Calculated properties

crystalline MoN on an a-HfSiO4 substrate, with 7 interfacial O atoms per nm² was studied in r2SCAN (remark: a learned potential made the glass; this method failed its lab check), where its Φm,eff equals 5.829 eV.
crystalline Zr3TaN4 on an a-Al2O3 substrate was studied in r2SCAN (remark: a learned potential made the glass; this method failed its lab check), where its Φm,eff equals 4.890 eV.
Within r2SCAN, crystalline TaAlC2 on an a-Al2O3 substrate, with 7 interfacial O atoms per nm² (remark: a learned potential made the glass; this method failed its lab check) is found to have a Φm,eff of 4.191 eV.
Within r2SCAN, crystalline Re3Ti on an a-HfSiO4 substrate, with 4.5 interfacial O atoms per nm² (remark: a learned potential made the glass; this method failed its lab check) is found to have a Φm,eff of 4.768 eV.
crystalline Ta3Lu on an a-HfO2 substrate, with 4.5 interfacial O atoms per nm² was studied in r2SCAN (remark: a learned potential made the glass; this method failed its lab check), where its Φm,eff equals 3.675 eV.
Within r2SCAN, crystalline Mo3HfN4 on an a-HfO2 substrate, with 7 interfacial O atoms per nm² (remark: a learned potential made the glass; this method failed its lab check) is found to have a Φm,eff of 5.326 eV.
Within r2SCAN, crystalline Nb3Ta on an a-HfSiO4 substrate, with 7 interfacial O atoms per nm² (remark: a learned potential made the glass; this method failed its lab check) is found to have a Φm,eff of 4.364 eV.
Within r2SCAN, MoSr on amorphous Al2O3 (remark: a learned potential made the glass; this method failed a lab check: effective work function on HfO₂) is found to have a Φm,eff of 3.305 eV.
largely disordered AlHf on an a-Al2O3 substrate, with 7 interfacial O atoms per nm² was studied in r2SCAN (remark: a learned potential made the glass; this method failed its lab check), where its Φm,eff equals 3.452 eV.
Within r2SCAN, AlNi on an a-ZrO2 substrate (remark: a learned potential made the glass; this method failed a lab check: effective work function on HfO₂) is found to have a Φm,eff of 3.889 eV.
Within r2SCAN, Ta3Zr on amorphous SiO2 (remark: a learned potential made the glass) is found to have a Φm,eff of 3.686 eV and a metal work function after separation from the dielectric of 3.490 eV.
crystalline W3Mo on an a-ZrO2 substrate, with 2 interfacial O atoms per nm² was studied in r2SCAN (remark: a learned potential made the glass; this method failed its lab check), where its Φm,eff equals 3.940 eV.
Ni3Au on an a-HfO2 substrate was studied in r2SCAN (remark: a learned potential made the glass; this method failed a lab check: effective work function on HfO₂), where its Φm,eff equals 4.414 eV.
crystalline Pt3Nb on amorphous HfO2 with 7 O/nm² between them was studied in r2SCAN (remark: a learned potential made the glass; this method failed its lab check), where its Φm,eff equals 5.571 eV.
Within r2SCAN, crystalline Mo3Au on an a-ZrO2 substrate, with 4.5 interfacial O atoms per nm² (remark: a learned potential made the glass; this method failed its lab check) is found to have a Φm,eff of 4.622 eV.
Within r2SCAN, MgRu on an a-ZrO2 substrate (remark: a learned potential made the glass; this method failed a lab check: effective work function on HfO₂) is found to have a Φm,eff of 3.654 eV.
Within r2SCAN, largely disordered AlPt on an a-HfO2 substrate (remark: a learned potential made the glass; this method failed its lab check) is found to have a Φm,eff of 3.727 eV.
Within r2SCAN, largely disordered Pb on an a-HfO2 substrate, with 4.5 interfacial O atoms per nm² (remark: a learned potential made the glass; this method failed its lab check) is found to have a Φm,eff of 4.689 eV.
Within r2SCAN, crystalline Hf3TiC4 on amorphous Al2O3 with 7 O/nm² between them (remark: a learned potential made the glass; this method failed its lab check) is found to have a Φm,eff of 4.306 eV.
W3In on an a-SiO2 substrate was studied in r2SCAN (remark: a learned potential made the glass), where its Φm,eff equals 4.104 eV, its metal work function after separation from the dielectric equals 4.280 eV and its work of separation W_sep without relaxation equals 0.264 J m⁻².
LaZn on an a-HfO2 substrate was studied in r2SCAN (remark: a learned potential made the glass; this method failed a lab check: effective work function on HfO₂), where its Φm,eff equals 3.354 eV.
Within r2SCAN, largely disordered AlIr on an a-ZrO2 substrate, with 2 interfacial O atoms per nm² (remark: a learned potential made the glass; this method failed its lab check) is found to have a Φm,eff of 4.355 eV.
Within r2SCAN, crystalline Ir on an a-HfO2 substrate, with 2 interfacial O atoms per nm² (remark: a learned potential made the glass; this method failed its lab check) is found to have a Φm,eff of 5.342 eV.
Within r2SCAN, Be3Co on amorphous ZrO2 (remark: a learned potential made the glass; this method failed a lab check: effective work function on HfO₂) is found to have a Φm,eff of 3.732 eV.
Within r2SCAN, crystalline TiAlC2 on an a-Al2O3 substrate, with 4.5 interfacial O atoms per nm² (remark: a learned potential made the glass; this method failed its lab check) is found to have a Φm,eff of 3.881 eV.
crystalline Ti3NbN4 on an a-Al2O3 substrate, with 4.5 interfacial O atoms per nm² was studied in r2SCAN (remark: a learned potential made the glass; this method failed its lab check), where its Φm,eff equals 5.338 eV.
Within r2SCAN, crystalline Ta3YN4 on an a-Al2O3 substrate, with 7 interfacial O atoms per nm² (remark: a learned potential made the glass; this method failed its lab check) is found to have a Φm,eff of 4.768 eV.
crystalline TaAlC2 on an a-ZrO2 substrate, with 2 interfacial O atoms per nm² was studied in r2SCAN (remark: a learned potential made the glass; this method failed its lab check), where its Φm,eff equals 3.558 eV.
Within r2SCAN, largely disordered LuTi on an a-Al2O3 substrate, with 7 interfacial O atoms per nm² (remark: a learned potential made the glass; this method failed its lab check) is found to have a Φm,eff of 3.194 eV.
Within r2SCAN, Zn3Mo on an a-SiO2 substrate (remark: a learned potential made the glass) is found to have a Φm,eff of 3.927 eV, a metal work function after separation from the dielectric of 4.248 eV and a work of separation W_sep without relaxation of 0.217 J m⁻².
Within r2SCAN, crystalline WN on amorphous ZrO2 (remark: a learned potential made the glass; this method failed its lab check) is found to have a Φm,eff of 3.942 eV.
Within r2SCAN, ScZr on amorphous SiO2 (remark: a learned potential made the glass) is found to have a Φm,eff of 3.521 eV, a metal work function after separation from the dielectric of 3.078 eV and a work of separation W_sep without relaxation of 3.495 J m⁻².